## N2Zr3 (R-3c)
r2SCAN results
resistivity at 300 K of a square wire 8 nm wide in r2SCAN, with any correction for spin-orbit coupling: 42.0 μΩ cm
Drude lifetime of the electrons at 300 K in r2SCAN, with any correction for spin-orbit coupling: 11.6 fs
phonon-limited resistivity at 77 K by Ziman's formula in r2SCAN, with any correction for spin-orbit coupling: 4.45 μΩ cm
plasma energy in r2SCAN, with any correction for spin-orbit coupling: 3.08 eV
rise of the phonon-limited resistivity with temperature at 300 K in r2SCAN, with any correction for spin-orbit coupling: 0.415 % per K
ratio of the highest to the lowest resistivity by direction in r2SCAN, with any correction for spin-orbit coupling: 1.87

## Cu3Pt2Tb (P6/mmm), (21-31)-oriented surface
r2SCAN results
surface energy: 1.67 J/m²